DFT results

According to rigid-ion Morse (force field), Al2BaO6Ti (P2_1/m) (remark: without LO-TO splitting) has a highest zone-center phonon frequency of 844 cm-1.

According to PET-OMat-S (machine-learned potential), Al4AuLi (Cccm) (remark: without LO-TO splitting) has a highest zone-center phonon frequency of 540 cm-1.